Within rev-vdW-DF2, the WOF4* + SiI3* → WOF3* + SiFI3* step on the (112) surface of tetragonal WSi2 with Si termination (remark: further bonds break past the saddle) is found to have a W-F distance in the transition state (breaking bond) of 2.01 Å, a F-Si distance in the transition state (forming bond) of 2.19 Å, a magnitude of the transition state's imaginary frequency (rigid slab) of 186 cm-1, a net Bader charge on the adsorbate in the transition state of -0.48 e and a zero-point correction to the forward barrier of -0.03 eV.
Within rev-vdW-DF2, the dissociation of adsorbed WOF2 into adsorbed WOF and F on W(110) is found to have a W-F distance in the transition state (breaking bond) of 2.78 Å, a magnitude of the transition state's imaginary frequency (rigid slab) of 79 cm-1, a net Bader charge on the adsorbate in the transition state of -1.06 e and a zero-point correction to the forward barrier of -0.01 eV.